Task: estimate the r²SCAN result for In/Sr site exchange in SrIn (Fdd2) (charge: 0).
Answer: energy to exchange two nearby atoms 2.22 eV

Task: estimate the r²SCAN result for Ni/Sc site exchange in Heusler ScNi2Sn (Fm-3m) (charge: 0).
Answer: energy to exchange two nearby atoms 2.27 eV

Task: estimate the r²SCAN result for Mo and P on each other's sites in MoP (P-6m2) (charge: 0).
Answer: energy to exchange two nearby atoms 5.81 eV

Task: estimate the r²SCAN result for Cu and Sn on each other's sites in Cu6Sn5 (C2/c) (charge: 0).
Answer: energy to exchange two nearby atoms 1.26 eV